Calculated properties

When Hf2AlSi2 in Immm is calculated with hybrid DFT (HSE06), the ΔH$_{f}$ is -0.69 eV atom⁻¹.
When CoAs2O6 in P-31m is calculated with DFT (LDA) (remark: not the ground state; doubtful: it includes the strain energy of another functional's geometry), the ΔH$_{f}$ is -1.33 eV atom⁻¹.
When BaAg5 in F-43m is calculated with MS2 (remark: doubtful: it includes the strain energy of another functional's geometry), the ΔH$_{f}$ is -0.06 eV atom⁻¹.
When Al2C in P63/mmc is calculated with HSE06+D3(BJ), the ΔH$_{f}$ is -0.07 eV atom⁻¹.
When AlPd2Ga in Cmcm is calculated with PET-OMat-S (machine-learned potential), the ΔH$_{f}$ is -0.71 eV atom⁻¹.
When lithium magnesium thallium oxide (LiMgTlO$_{3}$) in Imm2 is calculated with DFT (LDA) (remark: doubtful: it includes the strain energy of another functional's geometry), the ΔH$_{f}$ is -1.91 eV atom⁻¹.
When Sn2AsPS6 in R3 is calculated with r²SCAN+rVV10, the ΔH$_{f}$ is -0.33 eV atom⁻¹.
When TaPd$_{6}$Sn intermetallic in P4/mmm is calculated with WC (remark: doubtful: it includes the strain energy of another functional's geometry), the ΔH$_{f}$ is -0.51 eV atom⁻¹.
We ran DFT (PBEsol) on radium strontium sulfide (Ra$_{3}$SrS$_{4}$) in Cmmm and found that its ΔH$_{f}$ is -2.01 eV atom⁻¹.
When Mg2NiZn3 in R-3m is calculated with revTPSS (remark: doubtful: it includes the strain energy of another functional's geometry), the ΔH$_{f}$ is -0.23 eV atom⁻¹.
We ran r²SCAN+D3(BJ) on TaBTe in R-3m and found that its ΔH$_{f}$ is -0.55 eV atom⁻¹.
We ran DFT (r2SCAN) on Mg$_{2}$TiO$_{4}$ (dimagnesium titanate) in Pbam and found that its ΔH$_{f}$ is -3.10 eV atom⁻¹. When Mg2TiO4 (Fd-3m) is measured, the formation enthalpy is -2164 kJ/mol (298 K).